First-principles data

r²SCAN gives an O atom (bonded to 2 Ga and 1 Zn; 3.85 Å from the defect) at interstitial H (charge -1; as a hydroxyl; nearest metals Ga at 2.4 Å, In at 2.6 Å, In at 2.7 Å, Ga at 2.7 Å and Ga at 2.9 Å) in InGaZnO<sub>4</sub> in a low-density amorphous state at 5.53 g/cm³ (remark: such values missed their lab check; a learned potential made the glass; metals trap two of the electrons, and in HSE06 such forms are almost never as stable as charge +1) a nuclear quadrupole coupling constant C_Q of ¹⁷O of 6.03 MHz and an EFG asymmetry parameter η of 0.04.
r²SCAN gives an O atom (bonded to 5 In; to 4 In without the defect; 3.07 Å from the defect) at an O vacancy (charge 0; the missing O was bonded to 3 In; nearest metals In at 1.3 Å, In at 1.9 Å, In at 2.5 Å, In at 3.6 Å and In at 3.6 Å) in amorphous In-Ga-Zn oxide (In:Ga:Zn = 10:1:1) (remark: such values missed their lab check; a learned potential made the glass; includes a lasting rearrangement of the glass) a nuclear quadrupole coupling constant C_Q of ¹⁷O of -1.29 MHz and an EFG asymmetry parameter η of 0.88.
r²SCAN predicts that an O atom (bonded to 3 In and 1 Zn at 2.04 to 2.23 Å) in amorphous In-Ga-Zn oxide (In:Ga:Zn = 3:2:1) (defect-free, quenched sample 1) (remark: such values missed their lab check; a learned potential made the glass) has a nuclear quadrupole coupling constant C_Q of ¹⁷O of 1.28 MHz and an EFG asymmetry parameter η of 0.70.
HSE06 on r2SCAN geometries gives an O atom (bonded to 1 In and 2 Ga; 3.86 Å from the defect) at interstitial H (charge +1; as a hydroxyl; nearest metals In at 2.6 Å, In at 2.7 Å, Zn at 2.9 Å, In at 3.2 Å and In at 3.3 Å) in amorphous InGaZnO_x (In/Ga/Zn molar ratio 4/2/3) (remark: such values missed their lab check; a learned potential made the glass) a nuclear quadrupole coupling constant C_Q of ¹⁷O of 3.74 MHz.